Within harmonic transition-state theory on optB88-vdW//rev-vdW-DF2, the reaction Ru(cymene)(chd)* → Ru(cyclo[C(CH(CH3)2)CHCHC(CH2)CHCH])(chd)* + H* on Ru(0001) precovered with 3.8 NH per nm² (1.59 nm² cell, chd: 1,3-cyclohexadiene, cymene: p-cymene) (remark: the same calculation in rev-vdW-DF2 missed its lab check on clean surfaces' barriers; any barrier to entering the layer is left out; may be too fast, as any rise to the separated fragments isn't counted) is found to have a log₁₀ of the reaction probability per gas-surface collision at 300 °C, without blocking by the layer of -0.1.
Within DD-PBE0 on HSE06 geometries, Fe on Ga's site next to a vacancy of Ga in wurtzite GaN in P63mc (charge -2, spin 3, about C1 symmetry, nucleus: Fe with 4 N at 1.84 to 2.00 Å, part of the defect and with the most spin) (remark: transition-metal guests' couplings missed their lab check; the orbital term is left out, and may be large) is found to have an isotropic component of the ⁵⁷Fe A tensor of -10.7 MHz and an iron-57 axial hyperfine constant (A∥ − A$_{iso}$)/2 of -0.40 MHz.
Within DD-r2SCAN, a pair made of interstitial N and interstitial H in baddeleyite-type HfO$_{2}$ (in its lowest form at each charge) (remark: the pair may not be bound; not checked against measurements) is found to have a relaxation volume at charge +3, Fermi level at the top of the valence band of 6.0 Å³ and a ΔV$_{rel}$ (q = +3, E$_{F}$ = E$_{C}$) of 9.8 Å³.
Within HSE06 on r2SCAN geometries, Mn_Ga at the P core of the 30° Shockley partial dislocation in GaP in F$\bar{4}$3m (Burgers vector 1/6⟨112⟩, line along ⟨110⟩, glide plane (111), core structure: glide set, with its core atoms paired along the line, one defect per 15.4 Å of line) (remark: not checked against measurements; includes the potential of a charged line, which depends on the cell) is found to have a core-site defect level (0/-1) above bulk E$_{v}$ of 0.42 eV.
the first transition state in the aqueous cleavage of the Zn-O bond of Zn(OH)(H2O)2-OZn(OH)(H2O)2 (a cluster model of an oxide of In, Ga, Zn or Sn, such as IGZO or ITO) by HF2⁻ (3 further explicit waters, etchant at 1 mol/L, a path on which the metal first binds the new group; at this point: Zn-F forms) was studied in ωB97M-V/SMD//B3LYP-D4, where its bond order (Wiberg) of the Zn–O linkage to the departing fragment equals 0.21, its intrinsic atomic orbital (IAO) charge on the Zn center equals 1.55 e, its IAO partial charge of the leaving oxygen atom equals -1.16 e and its WBI(Zn–F, forming) equals 0.04.
Within r2SCAN+rVV10, O-deficient t-Hf$_{0.5}$Zr$_{0.5}$O$_{2}$ (P42/nmc) with 3.12% of O sites vacant and uncompensated (clamped to the polar phase's (111) plane at -2% biaxial strain, in its own lowest orientation, one quasi-random Hf16Zr16O62 cell) (remark: this method missed its lab check; the tetragonal cell is distorted, and is tetragonal only on average; linear only in small fields; functionals disagree widely; the atoms moved further after the cell was relaxed, which leaves some stress) is found to have an average clamped static dielectric constant of 41.6, a static ε^S$_{33}$ in the film frame, fourfold axis at ~55° to the film normal of 52.7, a lowest principal static dielectric constant at constant strain of 17.6, a second-largest principal static permittivity at constant strain of 39.2 and an ε$_{max}$^S (static, largest principal value) of 67.9.
A pair made of interstitial H and a B-on-Ge substitution in zinc-blende Si$_{0.5}$Ge$_{0.5}$ (an ordered alloy, charge -1, spin 1/2, about C3v symmetry, nucleus: H with 1 B at 1.32 Å and 1 Si at 1.75 Å, part of the defect, 1.75 Å from the atom with the most spin) was studied in DFT-HSE06 (remark: this charge is never the stable one; probably depends on the cell's size), where its ¹H A-tensor principal component of least magnitude equals -1.63 MHz, its intermediate-magnitude principal value of the ¹H hyperfine tensor equals -43.2 MHz and its largest-magnitude principal value of the ¹H hyperfine tensor equals -43.2 MHz.
Pt$_{2}$Sn$_{3}$ in P6$_{3}$/mmc (r2SCAN structure) was studied in HSE06 + Boltzmann transport with a constant mean free path (remark: the same calculation in r2SCAN missed its lab check; so anisotropic that a polycrystal's value can lie far from the mean), where its low-field ordinary Hall constant at 295 K for a field applied along the a direction (positive if hole-like) equals 0.224 ×10⁻¹⁰ m³/C, its low-field ordinary R$_{H}$ (295 K, H ∥ c) equals 1.07 ×10⁻¹⁰ m³/C and its directionally averaged low-field Hall coefficient R$_{0}$ at T = 295 K equals 0.506 ×10⁻¹⁰ m³/C.
Within DFT-PBEsol, random substitution of silicon by phosphorus in NiSi in Pnma (12.0 per 100 lattice sites, or 24% of the Si sites) is found to have a minimum interatomic distance r$_{min}$ for P-P pairs of 2.68 Å, a minimum P–Si nearest-neighbor distance of 2.59 Å, a minimum P–Ni nearest-neighbor distance of 2.19 Å, a minimum interatomic distance r$_{min}$ for Si-Si pairs of 2.59 Å, a minimum Si–Ni nearest-neighbor distance of 2.24 Å and a minimum interatomic distance r$_{min}$ for Ni-Ni pairs of 2.56 Å.
the gas-phase dissociative ionization e⁻ + SiMe3(OEt) → SiMe2(OEt) + CH3⁺ + 2 e⁻ was studied in PBE0-D3(BJ)//ωB97X-D3(BJ) (remark: not checked against measurements), where its thermochemical threshold at 0 K equals 13.82 eV.
a single tin atom on the (111) face of silver was studied in transition-state theory on PBEsol with r2SCAN+rVV10's prefactor (remark: the same calculation in r2SCAN+rVV10 missed its lab check on barriers; only a scale, as the barrier is under 3 kT), where its Γ$_{hop}$ per path in the easiest direction at 25 °C equals 8.9e+10 s⁻¹, its Γ$_{hop}$ per path in the easiest direction at 100 °C equals 1.5e+11 s⁻¹, its Γ$_{hop}$ per path in the easiest direction at 250 °C equals 2.8e+11 s⁻¹ and its Γ$_{hop}$ per path in the easiest direction at 400 °C equals 3.9e+11 s⁻¹.
the gas-phase reaction InBr3(NHMe2) → InBr3 + HNMe2 was studied in a collision-limit estimate on CCSD(T)//PBE0-D3(BJ) (remark: not checked against measurements), where its common logarithm of an upper bound on the high-pressure-limit rate constant in s⁻¹ at 200 °C equals 2.7, its common logarithm of an upper bound on the high-pressure-limit rate constant in s⁻¹ at 300 °C equals 5.5 and its common logarithm of an upper bound on the high-pressure-limit rate constant in s⁻¹ at 400 °C equals 7.4.
Within DFT-r2SCAN, antipolar Pbca-ZrO$_{2}$ with 12.5% of the host cations replaced by gadolinium and 12.5% by niobium (stress-free, one quasi-random Zr24Gd4Nb4O64 cell) (remark: not checked against measurements) is found to have an energy referenced to the polar Pca21 structure of -3.2 meV per formula unit.
A surface O atom (bonded to Si, and to W of the adsorbate; 0.4 Å below the adsorbate-free surface's top heavy atom) beside the adsorbed product of the step O-H* + W(NtBu)2(NMe2)2 → O-W(NtBu)2(NMe2)* + HNMe2 on (101)-oriented α-cristobalite SiO$_{2}$ with a single-silanol surface concentration of 4.9 × 10¹⁴ cm⁻² (coverage 0.61 per nm²) was studied in r2SCAN+rVV10 (remark: the product may have lower forms), where its internuclear distance of the oxygen-silicon bond equals 1.60 Å and its O(surface)-W(adsorbate) bond distance equals 1.91 Å.
Within LAK on r2SCAN geometries, an In atom (neighbours O at 2.11, 2.11, 2.12 and 2.17 Å; nearest metal Zn at 3.06 Å; 2.14 Å from the defect) at an O vacancy (charge +1; the missing O was bonded to 2 In, 1 Ga and 1 Zn; nearest metals In at 2.1 Å, In at 2.2 Å, Ga at 2.4 Å, Zn at 2.5 Å and In at 3.2 Å) in amorphous InGaZnO4 (remark: a learned potential made the glass; this form is never the stable one in HSE06) is found to have a s-orbital spin population in the atom's PAW sphere of 0.045 electrons, an on-site p spin magnetisation within the PAW radius of 0.038 electrons and a spin-up minus spin-down d occupation in the atom's PAW sphere of 0.010 electrons.
Within RPBE//rev-vdW-DF2, an adlayer of Me-amd on Al-terminated RuAl(100) (1.07 nm² cell, Me-amd: N,N'-dimethylacetamidinate) (remark: not checked against measurements) is found to have an adlayer energy of formation normalized per adsorbate, 0.9 adsorbates per nm², reference gases CH$_{4}$, NH$_{3}$ and H$_{2}$ of 3.80 eV, an adlayer energy of formation normalized per adsorbate, 1.9 adsorbates per nm², reference gases CH$_{4}$, NH$_{3}$ and H$_{2}$ of 3.93 eV, an adlayer energy of formation normalized per adsorbate, 2.8 adsorbates per nm², reference gases CH$_{4}$, NH$_{3}$ and H$_{2}$ of 4.13 eV and an adlayer energy of formation normalized per adsorbate, 3.7 adsorbates per nm², reference gases CH$_{4}$, NH$_{3}$ and H$_{2}$ of 4.76 eV.
Within RPBE//rev-vdW-DF2, the decomposition of surface-bound HCOOH to surface-bound HCOO and H on Rh(111) with 9.9 coadsorbed CO per nm² (1.01 nm² cell) (remark: the barrier may be too high, as the path starts above the reactants' lowest state; the reactant is unbound in this method, so this means little) is found to have an E$_{a}$ from the adsorbed reactant of 1.18 eV.
A C atom (in C12H33HfN4; bonded to 2 H, N and C; C-N 1.45 Å, C-C 1.53 Å; one of 3 alike) of reacted Hf(NEtMe)4 (turned into C12H33HfN4 (with H from the slab, on O)) on Si(100)-(2×1), with one OH and one H on each dimer, and every OH on the same side of the row (coverage 0.42 per nm²) was studied in PBEsol ΔSCF on r2SCAN+rVV10 geometries (remark: not checked against measurements; other products may be lower), where its C 1s chemical shift referenced to the carbon atom bonded to 2 H, N and C in the free tetrakis(ethylmethylamido)hafnium molecule equals -0.58 eV.
neutral loss of OH on electron ionization of gaseous ReO$_{2}$(OH) (products: ReO$_{2}$⁺ + OH + 2 e⁻) was studied in B2GP-PLYP-D3(BJ)//ωB97X-D3(BJ) (remark: not checked against measurements; a ground state's spin is unsure), where its thermochemical threshold at 0 K equals 14.31 eV.
Within r2SCAN+rVV10//rev-vdW-DF2, the reaction Al(CH3)(Cp)* → Al(Cp)* + CH3* on Al/Ir-terminated IrAl(110) (remark: this method puts whole depositions too far uphill) is found to have a ΔE$_{r}$ (each adsorbed species calculated separately) of 0.64 eV.
Sb on Sn's site next to a vacancy of Sn in rutile SnO2 in P42/mnm (charge -3, atom: O with 1 Sb at 1.89 Å and 1 Sn at 1.97 Å, 1.9 Å from the defect) was studied in HSE06 ΔSCF on r2SCAN geometries (remark: such values missed their lab check), where its ΔE$_{B}$(O 1s) relative to the perfect crystal equals -1.90 eV.
Within optB88-vdW//r2SCAN+rVV10, the reaction MoCl5 → MoCl4* + Cl* at a full inhibitor layer of butylphosphonic acid (bound by BuPO3H2 + OH* → PC4H10O3* + H2O; 5.4 per nm²), less one molecule per cell, on a-Al$_{2}$O$_{3}$ slab with 7.2 surface OH per nm² (1.11 nm² cell) (remark: not checked against measurements; an unconfirmed saddle; one patch of a glass that a learned potential made; the reference layer relaxed to a lower form; the slab has a lower form) is found to have a transition-state energy referenced to the reactants at infinite separation of 0.55 eV, a transition-state energy relative to the adsorbed state of 2.06 eV and a ΔE$_{TS}$ = E$_{TS}$(with inhibitor) − E$_{TS}$(without inhibitor), best site on each surface of 2.13 eV.
Within B3LYP-D4/C-PCM, the third intermediate in the aqueous cleavage of the Si-N bond of Si(NHSiH3)2F-NHSiH3 (a cluster model of silicon nitride) by water (helped by H2PO4⁻) (3 further explicit waters, etchant at 1 mol/L, associative path; at this point: adduct) is found to have a Si–N_LG distance (LG: leaving group) of 1.756 Å, an interatomic distance between Si and O in the new bond of 1.687 Å and an entering group–reaction centre–leaving group bond angle of 118 °.
An O atom (bonded to 1 In and 3 Ga; 2.54 Å from the defect) at an O vacancy holding one H (charge -1; as H on metal; the missing O was bonded to 3 In and 1 Ga; nearest metals Ga at 1.7 Å, In at 1.8 Å, In at 2.5 Å, Ga at 3.6 Å and Ga at 3.7 Å) in amorphous indium-gallium oxide (1:1 In:Ga) was studied in DFT-r2SCAN (remark: not checked against measurements; a learned potential made the glass; metals trap two of the electrons, and in HSE06 such forms are almost never as stable as charge +1; without the cell's charged background, about 0.2 eV higher per unit of positive charge; with the core hole its sign may differ), where its O 1s BE shift (initial state only) vs. mean O BE of the defect-free film equals 0.36 eV and its defect-induced initial-state shift in the O 1s binding energy of the same atom equals 0.14 eV.
gaseous BiF5 (name: bismuth pentafluoride) was studied in B2GP-PLYP-D3(BJ)//ωB97X-D3(BJ) (remark: not checked against measurements), where its vertical IP equals 15.13 eV, its adiabatic ionisation potential (AIP) equals 13.55 eV, its vertical electron affinity (VEA) equals 3.62 eV, its EA_ad equals 4.60 eV and its vertical detachment energy of the anion equals 5.23 eV.
the gas-phase reaction InH2(NH2) → InH2 + NH2 was studied in ωB97M(2)//PBE0-D3(BJ) (remark: not checked against measurements), where its enthalpy of bond dissociation at 298 K equals 331.4 kJ/mol.
Al diffusion by exchange with a vacancy in MoN in Pnma (on Mo's site, paired with a vacancy of Mo, axes b < c < a) was studied in optB86b-vdW on r2SCAN geometries (remark: not checked against measurements; the perfect host can distort, which makes this less sure; a structure wasn't relaxed in its final electronic state; activation energies built on it missed their lab check), where its activation energy for migration in the [010] direction equals 2.98 eV, its upper bound on the migration barrier within the (100) plane equals 3.31 eV, its upper bound on the migration barrier for three-dimensional diffusion equals 3.57 eV and its highest transition-state energy among the impurity hops, referenced to the ground-state impurity–vacancy complex equals 1.62 eV.
Within r2SCAN+rVV10, the reaction Co(Me2amd)* + Cl* + H(Me2amd)(g) → Co(Me2amd)2* + HCl(g) (Me2amd = N,N'-dimethylacetamidinate) at a top Co atom (originally bonded to 5 Cl) on CoCl$_{2}$(10$\bar{1}$4) (1.49 nm² cell) (remark: not checked against measurements; another spin state is close in energy) is found to have a reaction energy of ligand uptake of 0.41 eV.
Within ωB97X-D3(BJ), gaseous Zr(MeCp)2Me⁻ (singlet, anion of: methylbis(methylcyclopentadienyl)zirconium) (remark: a ground state's spin is unsure) is found to have a shortest Zr–C bond length (central atom to ligand) of 2.355 Å, a longest center-to-ligand Zr–C distance of 2.556 Å, a C-Zr-MeCp angle of 110 degrees and a MeCp-Zr-MeCp angle of 140 degrees.
Within PBEsol + Boltzmann transport with a constant mean free path, HfNi$_{4}$P$_{2}$ in P4$_{2}$/mnm (r2SCAN structure) (remark: the same calculation in r2SCAN missed its lab check) is found to have an apparent carrier concentration from the magnitude of the mean Hall coefficient at 295 K of 10.3 ×10²² cm⁻³ and a carrier Hall mobility normalised to a mean free path of 1 nm at 295 K of 0.507 cm²/Vs.
Within rev-vdW-DF2, the reaction Ta((CH3)3CNH)(NH)* + H* → Ta(NH)* + (CH3)3CNH2* on N-terminated ε-TaN(10-11) (remark: this method puts whole depositions too far uphill) is found to have a ΔE$_{r}$ (each adsorbed species calculated separately) of 1.08 eV.
TiO$_{2}$ in the rutile structure ((110) film clamped to the lattice of SnO2, space group Ima2, the ideal rutile cell's axes a ≤ b) was studied in DFT-PBEsol (remark: not checked against measurements; undoped rutile TiO2 comes out much too soft), where its polar displacement parallel to a averaged over titanium sites equals 0.000 Å, its mean Ti polar displacement ⟨u$_{b}$⟩ equals 0.000 Å and its mean Ti polar displacement ⟨u$_{c}$⟩ equals 0.322 Å.